Computed values

We ran LDA on Sr<sub>2</sub>HfPbO<sub>6</sub> in Amm2 and found that its electron effective mass is 0.26 m_e. We ran r²SCAN on In2AlGaO6 in R3 and found that its electron effective mass is 0.24 m_e. We ran PBEsol on BaPbZr<sub>2</sub>S<sub>6</sub> in P4/mmm and found that its electron effective mass is 0.23 m_e. We ran PBE on ordered CdS<sub>0.5</sub>Se<sub>0.5</sub> in P3m1 (under biaxial strain of +1.6% in the (10-10) plane) and found that its electron effective mass is 0.08 m_e.